DFT results

[PBE+D3(BJ)] gamma-indium(II) selenide: lowest optical-branch frequency at the BZ center (negative for an imaginary mode) = 39.31 1/cm
[PBE] TiSnS₄, ultrathin sheet: E_vac − E_VBM = 6.42 eV
[r2SCAN] monoclinic ScGaAl₂Sb₄ (Cm): mean bond length between the Sc site and its 4 nearest neighbours = 2.831 angstrom
[PBEsol] diarsenic tritelluride, ultrathin sheet, +1.6% biaxial strain in its plane: CBM depth below vacuum = 4.37 eV
[MS2] hexagonal tantalum(III) nitride (P6₃mc) (remark: doubtful): average vF = 2.438 10⁵ m/s
[MACE-MPA-0+D3(BJ) (machine-learned potential)] AlGa3O6 (Cm): enthalpy of formation = -2.36 eV/atom
[r2SCAN] trigonal ordered Nb₀.₅Ta₀.₅N (P-3m1): volume per atom = 10.8 Å³ per atom
[HSE06@PBE] SrHfTa2O8 (Cm), +1.5% biaxial strain in the (001) plane: computed energy gap = 5.05 eV